First-principles data

crystal & symmetry & theory & ΔHf [eV per atom] \\
\hline
Ge4Sn2STe5 & No. 156 & GGA-PBEsol & -0.18 \\